DFT results

KF in Fm-3m, (001) surface, 15.9 Å film by LDA (remark: doubtful: it includes the strain energy of another functional's geometry) -> surface energy 0.29 J/m2